[v2-sregTM] Cr2CuTe4 (I41/amd), Ga-on-Cu substitution, 1 in every 4 substituted: DOS near E_F (about ±0.4 eV) = 0.251 states/eV per atom, spin polarization near E_F = 38.02 %, net spin magnetisation per cell = 23.04 Bohr magnetons, max. atomic spin moment m_s = 3.045 Bohr magnetons
[rVV10] Mo2V2S7Te (P3m1), neutral Te-on-S antisite (site 6 of 7), 36-atom cell (remark: doubtful): DOS near E_F (about ±0.4 eV) = 0.342 states/eV per atom
[vdW-DF2] PdV2 (P4/nmm): DOS near E_F (about ±0.4 eV) = 0.951 states/eV per atom
[DFT (PBEsol)] Co2Ga9Sr (P6/mmm), Pd-on-Co substitution, 1 in every 4 substituted: DOS near E_F (about ±0.4 eV) = 0.291 states/eV per atom
[TASK] B20 AlPt (P213): DOS near E_F (about ±0.4 eV) = 0.206 states/eV per atom
[r2SCAN+rVV10] Na2MnTiS4 (P2/m), Fe substituting for Mn, 1 in 4: DOS near E_F (about ±0.4 eV) = 0.258 states/eV per atom, max. atomic spin moment m_s = 4.283 Bohr magnetons
[DFT (r2SCAN)] CoCu2S8Ti3 (R-3m), As-on-S substitution (next to 1 Cu and 3 Ti), 1 in every 16 substituted: DOS near E_F (about ±0.4 eV) = 0.321 states/eV per atom, spin polarization near E_F = 31.03 %, net spin magnetisation per cell = 1.029 Bohr magnetons, max. atomic spin moment m_s = 0.870 Bohr magnetons
[DFT (r2SCAN)] Ag15Pt (P-6m2), neutral Ag monovacancy (site 2 of 5), 32 atoms per supercell: DOS near E_F (about ±0.4 eV) = 0.287 states/eV per atom
[HSE06+D3(BJ)] Mo3Se8Ta (Imm2), Sc-on-Mo substitution (site 2 of 2), 1 in every 6 substituted: DOS near E_F (about ±0.4 eV) = 0.408 states/eV per atom
[DFT-LDA] Zr2InSn (P4/mmm), Pb substituting for In, 1 in 8: DOS near E_F (about ±0.4 eV) = 0.584 states/eV per atom
[BEEF-vdW] Mg3YCu8 (Cm): DOS near E_F (about ±0.4 eV) = 0.456 states/eV per atom
[SOGGA] La2Au3AgAl4 (P-4m2): DOS near E_F (about ±0.4 eV) = 0.553 states/eV per atom
[r2SCAN+SOC] CuAu-type IrNb, Ag-on-Nb substitution, 1 in every 16 substituted: DOS near E_F (about ±0.4 eV) = 0.809 states/eV per atom
[WC] delafossite PdCoO2 (R-3m), Nb substituting for Co, 25% Nb (remark: doubtful: the average over energy may be far from the value at the Fermi level itself, and can even change the other way): DOS near E_F (about ±0.4 eV) = 0.494 states/eV per atom
[DFT (r2SCAN)] Ag4Cu (I4/mmm), neutral antisite Cu on the Ag sublattice (next to 8 Ag and 4 Cu), 25 atoms per supercell: DOS near E_F (about ±0.4 eV) = 0.255 states/eV per atom
[DFT (r2SCAN)] HfMo3Se2Te6 (P3m1), Br-on-Te substitution (site 6 of 6), 1 in every 24 substituted: DOS near E_F (about ±0.4 eV) = 0.209 states/eV per atom
[HISS] MoSnW (I4/mmm), neutral W monovacancy, 30 atoms per supercell: DOS near E_F (about ±0.4 eV) = 0.305 states/eV per atom
[AM05] Cr4MoPt (F-43m), neutral interstitial H, 24 atoms per supercell: DOS near E_F (about ±0.4 eV) = 0.897 states/eV per atom
[optPBE-vdW] NiPdRh3 (Cm): DOS near E_F (about ±0.4 eV) = 1.661 states/eV per atom
[DFT (r2SCAN)] InMn4Zr (F-43m), Sc-on-Zr substitution, 1 in every 4 substituted: DOS near E_F (about ±0.4 eV) = 0.641 states/eV per atom, spin polarization near E_F = -11.57 %, net spin magnetisation per cell = 53.41 Bohr magnetons, max. atomic spin moment m_s = 3.716 Bohr magnetons
[BEEF-vdW] B6Co21Mn2 (Fm-3m): DOS near E_F (about ±0.4 eV) = 1.208 states/eV per atom, spin polarization near E_F = -36.89 %, max. atomic spin moment m_s = 3.050 Bohr magnetons
[DFT (r2SCAN)] Fe4Pd3Pt (Cmmm): DOS near E_F (about ±0.4 eV) = 0.629 states/eV per atom, spin polarization near E_F = -60.68 %, max. atomic spin moment m_s = 3.273 Bohr magnetons
[BLYP] IrLa4SSe2 (P2/m), neutral Ir monovacancy, 32 atoms per supercell: DOS near E_F (about ±0.4 eV) = 0.754 states/eV per atom
[DFT-LDA] NbO9Sr3Ti2 (P-3m1), neutral antisite Ti on the Sr sublattice (site 2 of 2), 30 atoms per supercell: DOS near E_F (about ±0.4 eV) = 0.262 states/eV per atom